According to r2SCAN+rVV10, one Mo atom on a perfect, vacancy-free 1T-HfS2 ML sheet (freestanding) (at the saddle point for penetration through the sheet) has a distance from the sheet's mid-plane of 0.25 Å, a Bader charge of Mo of 0.49 e, a Hirshfeld moment of Mo of 0.09 μB, a net spin moment of 0 μB, a shortest Mo-S distance of 2.37 Å and a shortest Mo-Hf distance of 2.52 Å.
According to r2SCAN, an interstitially incorporated N2 molecule in amorphous indium-zinc oxide (In:Zn molar ratio of 5:1) (next to a void, where at charge 0 it settles as molecular N2, one N forming a 2.53 Å bond to In and the other lacking metal bonds, Fermi level at the bottom of the conduction band, N2 gas as the reference state) (remark: a learned potential made the glass; not checked against measurements; without dispersion; one site in one model) has a formation energy (charge 0) of 0.90 eV.
According to r2SCAN-D4//ωB97X-D3(BJ), the gas-phase dissociative ionization e⁻ + SiH2Et2 → SiH2Et⁺ + C2H5 + 2 e⁻ (remark: not checked against measurements) has a thermochemical threshold energy at 0 K of 10.46 eV.
According to rev-vdW-DF2, the H/Rh(111) penetration TS (θ_H = 14.2 nm⁻² (8 atoms/cell), least-bound adatom between its lowest on-surface minimum and its lowest subsurface minimum at depth ≤ 2.15 Å, rest of the adlayer still adsorbed) has a vibrational frequency of H in the fixed host (lower of two modes across the path) of 1651 cm⁻¹ and a vibrational frequency of H in the fixed host (higher of two modes across the path) of 1653 cm⁻¹.
According to r2SCAN, a Ge2O≡Si• center near the interface of HfO2/SiO2 with Si0.75Ge0.25(001) coherently strained to Si (0.4 Å into the Si0.75Ge0.25 from interface 4, the lower (001) face of Si0.75Ge0.25 against SiO2, total charge +1, reaction: Si-H → bare Si + H in a nearby bond) (remark: one path at one site in one model; the bonds that change differ from those named; the same calculation in HSE06 missed its lab check) has a reverse barrier of 1.08 eV.
At the HSE06 level, O vacancy (V_O) in an MIM stack of amorphous HfO2 with Pt(111) electrodes (interface 1, a-HfO2 side, 9.4 Å from the electrode's surface plane, site bonded to 4 Hf, 9.9×10¹³ /cm²) (remark: one site in one model; run without spin) shows a charge state at the electrode's Fermi level of 2 e, a number of Bader electrons that the electrode gains from the defect of 0.93 and a shortest distance across the vacancy, Hf-Hf of 3.69 Å.
At the r2SCAN+rVV10 level, (La, Al) co-substituted perovskite CaTiO3 (3 La on Ca sites and 3 Al on Ti sites per 8 formula units) (single quasirandom supercell with P1 symmetry at zero stress) (remark: not checked against measurements) shows a mean bond length of Ca of 2.540 Å, a shortest bond of Ca of 2.370 Å, an effective coordination number of Ca of 8.8, a largest displacement of Ca from its ideal site of 0.25 Å, a mean bond length of La of 2.586 Å and a shortest bond of La of 2.416 Å.
According to LAK on r2SCAN geometries, a Zn atom (bonded to 3 O; to 4 O without the defect; 3.80 Å from the defect) at an O vacancy holding two H (charge +2; as one H on metal and a hydroxyl; the missing O was bonded to 2 In and 2 Zn; nearest metals Zn at 1.9 Å, In at 2.2 Å, In at 2.2 Å, Zn at 2.6 Å and Zn at 3.5 Å) in amorphous InGaZnO_x (In/Ga/Zn molar ratio 2/1/1) (remark: such values missed their lab check; a learned potential made the glass) has a quadrupole coupling C_Q of ⁶⁷Zn of 52.2 MHz.
At the r2SCAN level, C on O's site next to C on O's site in beta-Ga2O3 [C2/m] (in its lowest form at each charge) (remark: not checked against measurements) shows a relaxation volume (charge -1, Fermi level at the valence band top) of 8.3 Å³ and a relaxation volume (charge -1, Fermi level at the conduction band bottom) of 1.1 Å³.
At the RPBE//rev-vdW-DF2 level, the decomposition of surface-bound AlH3Cl to surface-bound AlH3 and chlorine adatom on Ru(0001) (remark: this method puts whole depositions too far uphill) shows a reaction energy (each species adsorbed separately) of 0.65 eV.
According to PBEsol ΔSCF on HSE06 geometries, an O atom (bonded to 1 H at 0.98 Å and 1 Si at 1.66 Å with an angle of 114°; bonded to the added H; 0.5 Å into the amorphous InGaZnO4 from the interface) at an O vacancy with added H (charge +3; 0.4 Å into the amorphous InGaZnO4 from the interface) in a stack of a-SiO2 on a-InGaZnO4 (model 2) (remark: atoms' shifts narrowly missed their lab check; one small model of the interface; includes a wider rearrangement of the stack; atoms move off their sites; the passivant doesn't stay bonded at the defect) has a core-level O 1s binding-energy shift (relative to the mean line inside the amorphous InGaZnO4 without the defect) of 3.34 eV, an initial-state part of the O 1s shift (relative to the mean line inside the amorphous InGaZnO4 without the defect) of 1.91 eV and a final-state (screening) part of the O 1s shift (relative to the mean line inside the amorphous InGaZnO4 without the defect) of 1.43 eV.
According to r2SCAN-D4/SMD//B3LYP-D4, Mo–O bond cleavage in MoO2(OH)-OMoO2OH (a cluster model of MoO3) by Cl⁻ in aqueous solution (1 M etchant, 3 more waters treated explicitly, bond from the metal to the incoming group forms first) (remark: this method missed its lab check; the change with temperature is unreliable; the metal has fewer neighbors than in many solids, so may react far more easily than its film; the metal may hold too few waters; ωB97M-V's barriers on metals are below measured ones; forms with a further bridge, which can be much lower, were left out) has a log10 of the Eyring rate per bond in s⁻¹ (80 °C, 1 mol/L of etchant) of 7.7.